Task: estimate the ωB97M-V/SMD//B3LYP-D4 result for Ti–O bond cleavage in Ti(OH)₃-OTi(OH)₃ (a cluster model of TiO₂) by H₃PO₄ in aqueous solution (+3 explicit H₂O, c(etchant) = 1 mol/L, metal first coordinates the entering group, alternative to the most favorable path found) (remark: this method missed its lab check; the metal has fewer neighbors than in many solids, so may react far more easily than its film; the metal may hold too few waters; ωB97M-V's barriers on metals are below measured ones; forms with a further bridge, which can be much lower, were left out).
Answer: activation free energy at 25 °C (largest rise from the reactants or any earlier minimum) 52.3 kJ/mol

Q: What does LC-ωPBE-D3(BJ)/SMD//B3LYP-D4 give for the aqueous cleavage of the Si-O bond of Si(CH3)3-OH (a cluster model of a low-k organosilicate) by HF with H3O⁺ (3 further explicit waters, etchant at 1 mol/L, its parts already together, direct path with no adduct) (remark: this method missed its lab check)?
A: The activation free energy at 25 °C (largest rise from the reactants or any earlier minimum) is 59.6 kJ/mol and the log10 of the reaction rate per bond in 1/s from the Eyring equation at 25 °C with the preassociated etchant complex at 1 M is 2.4.

Task: estimate the LC-ωPBE-D3(BJ)/SMD//B3LYP-D4 result for In–O bond cleavage in InF₂(H₂O)-OIn(OH)₂(H₂O) (a cluster model of In₂O₃) by HCl in aqueous solution (etchant conc. 1 M, its parts pre-associated, 3 added explicit waters, alternate to the lowest path located, metal takes up the entering group first) (remark: this method missed its lab check; the metal has fewer neighbors than in many solids, so may react far more easily than its film; the metal may hold too few waters; ωB97M-V's barriers on metals are below measured ones; forms with a further bridge, which can be much lower, were left out).
Answer: activation free energy at 25 °C (largest rise from the reactants or any earlier minimum) 57.9 kJ/mol

Task: estimate the PBE0-D3(BJ)/SMD//B3LYP-D4 result for the aqueous cleavage of the Sn-O bond of Sn(OH)3-OIn(OH)2(H2O) (a cluster model of an oxide of In, Ga, Zn or Sn, such as IGZO or ITO) by HF2⁻ (3 further explicit waters, etchant at 1 mol/L, a path on which the metal first binds the new group) (remark: this method missed its lab check; the metal has fewer neighbors than in many solids, so may react far more easily than its film; the metal may hold too few waters; ωB97M-V's barriers on metals are below measured ones; forms with a further bridge, which can be much lower, were left out).
Answer: activation free energy at 25 °C (largest rise from the reactants or any earlier minimum) 52.5 kJ/mol and log10 of the pseudo-first-order Eyring rate constant per bond in s⁻¹ at 25 °C and 1 mol/L etchant 3.6

Q: What does ωB97M-V/C-PCM//B3LYP-D4 give for the reaction of the HF₂⁻ anion with Si(OH)₃–NHBH₂ (model compound for SiBN) that cleaves the Si–N linkage in water (explicit solvation by 3 further H2O, 1 mol dm⁻³ etchant, by an associative mechanism) (remark: this method missed its lab check; ωB97M-V's Si-N barriers are far below those from measured etch rates)?
A: The activation free energy at 25 °C (largest rise from the reactants or any earlier minimum) is 74.6 kJ/mol and the log10 of the pseudo-first-order Eyring rate constant per bond in s⁻¹ at 25 °C and 1 mol/L etchant is -0.3.

Q: What does PBE0-D3(BJ)/SMD//B3LYP-D4 give for the aqueous cleavage of the Ge-H bond of GeH(GeH3)F-H (a cluster model of germanium) by water (3 further explicit waters, in pure water, associative path) (remark: this method missed its lab check; ωB97M-V's barriers for Ge and SiGe are far above those from measured etch rates)?
A: The activation free energy at 25 °C (largest rise from the reactants or any earlier minimum) is 128.3 kJ/mol and the base-10 logarithm of the per-bond Eyring rate (s⁻¹) in neat water at 25 °C is -9.7.

Q: What does LC-ωPBE-D3(BJ)/SMD//B3LYP-D4 give for the aqueous oxidation of the Si-Si bond of Si(OH)F-Si on an edge of a ten-atom cage cut from silicon and capped with H, as on a (100) face (a cluster model of silicon) by peracetic acid (3 extra explicit H2O, [etchant] = 1 M, multistep oxidation pathway) (remark: this method missed its lab check)?
A: The activation free energy at 25 °C (largest rise from the reactants or any earlier minimum) is 84.6 kJ/mol and the log10 of the pseudo-first-order Eyring rate constant per bond in s⁻¹ at 25 °C and 1 mol/L etchant is -2.0.

Task: estimate the LC-ωPBE-D3(BJ)/SMD//B3LYP-D4 result for Si–Si oxidation by HO₂⁻(aq) in silicon modeled as the SiH₂(SiH₃)-SiH₃ cluster (3 extra explicit H2O, [etchant] = 1 M, multistep oxidation, not the lowest path found) (remark: this method missed its lab check).
Answer: activation free energy at 25 °C (largest rise from the reactants or any earlier minimum) 86.7 kJ/mol